4H-germanium carbide, +2% (0001) biaxial strain / PBEsol / calculated min. direct gap: 2.515 eV
Zn4S3Te [P3m1] / PBEsol / cell volume per atom: 21.3 Å3/atom
ordered Si2.5Sn0.5C2 [R3m, #160] / PBEsol / cell volume per atom: 13.8 Å3/atom
spinel Lu2CdS4, +0.8% (001) biaxial strain / MACE-MPA-0 (machine-learned potential) / strain energy: 0.715 meV atom⁻¹ / mean in-plane stress (negative in compression): 0.580 GPa
RuIn3 [P42/mnm, #136] / revPBE / calculated min. direct gap: 0.623 eV
WMoS2Te2, sheet, +2% biaxial strain in its plane / LDA / E_vac − E_VBM: 5.39 eV
RbSn2As3O12 [R-3, #148], with the lattice vectors of RbSn2P3O12 / r²SCAN / CBM effective mass: 0.42 mₑ
Co2GaAl [P4/mmm], +2% biaxial strain in the (110) plane / PBE+SOC / calculated electronic band gap: 0.00 eV